Computed values

Crystal, Space group, Theory, Density ρ [g cm⁻³], Cohesive energy per atom [eV atom⁻¹]
KY(CO3)2, C2/c, DFT (r2SCAN), 3.08, 5.97